First-principles data

1. ThCr2Si2 (space group #139): DFT (r2SCAN) Th-6d N(E_F) per eV per Th atom 0.22, Th-5f N(E_F) per eV per Th atom 0.26, Cr-3d N(E_F) per eV per Cr atom 0.37, Si-3p N(E_F) per eV per Si atom 0.13